Calculated properties

| formula | experiment | method | result |
|---|---|---|---|
| monoclinic Lu₂WO₆(001)/monoclinic ZrS₃(001) stack | - | r2SCAN+rVV10 with HSE06 band edges | valence-band offset (Lu₂WO₆ minus ZrS₃) -1.15 eV; conduction-band offset (Lu₂WO₆ minus ZrS₃) 1.62 eV |
| tetragonal AgInS₂(103)/tetragonal XeF₂(110) stack | - | r2SCAN+rVV10 with HSE06 band edges | valence-band offset (AgInS₂ minus XeF₂) 2.29 eV; conduction-band offset (AgInS₂ minus XeF₂) -0.13 eV |
| antifluorite K₂Te(110)/orthorhombic LiC(101) stack | - | r2SCAN+rVV10 with HSE06 band edges | valence-band offset (K₂Te minus LiC) 2.09 eV; conduction-band offset (K₂Te minus LiC) 0.23 eV |
| I-42d SiO2(001) on P-4m2 InGaSb2(100) [zincblende (110)] | - | r2SCAN+rVV10 with HSE06 band edges | valence-band offset (SiO₂ minus InGaSb₂) -4.51 eV; conduction-band offset (SiO₂ minus InGaSb₂) 3.20 eV |
| trigonal La₂O₃(0001)/cubic GaP(111)B stack | - | r2SCAN+rVV10 with HSE06 band edges | valence-band offset (La₂O₃ minus GaP) -2.39 eV; conduction-band offset (La₂O₃ minus GaP) 0.67 eV |
| trigonal CaCd₂Sb₂(101̄1)/zinc-blende AlSb(110) stack | - | r2SCAN+rVV10 with HSE06 band edges | valence-band offset (CaCd₂Sb₂ minus AlSb) 0.38 eV; conduction-band offset (CaCd₂Sb₂ minus AlSb) -0.59 eV |
| tetragonal LaCuOSe(100)/zinc-blende ZnTe(110) stack | - | r2SCAN+rVV10 with HSE06 band edges | valence-band offset (LaCuOSe minus ZnTe) 0.27 eV; conduction-band offset (LaCuOSe minus ZnTe) 0.86 eV |
| cubic HfO₂(111)/orthorhombic Ba₃P₄(100) stack | - | r2SCAN+rVV10 with HSE06 band edges | valence-band offset (HfO₂ minus Ba₃P₄) -4.00 eV; conduction-band offset (HfO₂ minus Ba₃P₄) 0.36 eV |
| rhombohedral GaBO₃(101̄4)/cubic SrTiO₃(110) stack | - | r2SCAN+rVV10 with HSE06 band edges | valence-band offset (GaBO₃ minus SrTiO₃) -1.07 eV; conduction-band offset (GaBO₃ minus SrTiO₃) 1.90 eV |
| tetragonal AgLaOS(001)/tetragonal AlGaAs₂(001) [zincblende (100)] stack | - | r2SCAN+rVV10 with HSE06 band edges | valence-band offset (AgLaOS minus AlGaAs₂) -0.63 eV; conduction-band offset (AgLaOS minus AlGaAs₂) 0.01 eV |
| cubic SrZrO₃(110)/cubic InP(110) stack | - | r2SCAN+rVV10 with HSE06 band edges | valence-band offset (SrZrO₃ minus InP) -2.85 eV; conduction-band offset (SrZrO₃ minus InP) 0.61 eV |
| F-43m GaSb(110) on F-43m InAs(110) | the interface of GaSb with InAs: valence band offset = 0.51 eV (GaSb's edge is the higher, broken-gap lineup; from measured gap break plus InAs gap); the interface of InAs with GaSb: conduction band offset = 0.88 eV (GaSb's edge is the higher, 300 K) | r2SCAN+rVV10 with HSE06 band edges | valence-band offset (GaSb minus InAs) 0.58 eV; conduction-band offset (GaSb minus InAs) 0.90 eV |